Calculated properties

compound  space group  system  method  bulk modulus [GPa]  experiment
MoPd5Si4  P4/mmm  -  GGA-PBEsol  196  -
La2NiLiSn4  Amm2  -  PET-OMat-S (machine-learned potential)  61  -
tetragonal PbWO4  -  -  MACE-MPA-0 (machine-learned potential)  73  bulk modulus 67 GPa
LiTlGeF6  F-43m  -  PET-MAD-S 1.6 (machine-learned potential)  36  -
Pb4CdS4Se  R3m  -  MACE-MPA-0 (machine-learned potential)  48  -
ZrNi4Zn2Ge  P4/mmm  -  GGA-PBEsol  167  -
Cd2HgSe3  P3m1  -  Stillinger-Weber (force field)  53  -
Li2Ba2AsBi  Ama2  -  PET-OMAD-S (machine-learned potential)  31  -
CsRbMgPb  Ama2  -  PET-MAD-S 1.6 (machine-learned potential)  9  -
C3H5ClN2S  P21/c  -  rVV10  16  -
CuGa2S4  P-3m1  -  rVV10  44  -
CdYCu4  F-43m  -  r2SCAN meta-GGA  113  -
Cd4ZnSeTe4  Cm  -  PET-MAD-S 1.6 (machine-learned potential)  41  -
Ca2Pb4Se3S3  P2/m  -  DFT-LDA  62  -
Ta3NbW2C3  P3m1  P3m1-ordered, unlike-pair fraction 12%  PET-OMAD-S (machine-learned potential)  249  -
rock-salt BaS  -  -  DFT-LDA  51  bulk modulus 55.1 GPa (diamond-anvil powder XRD)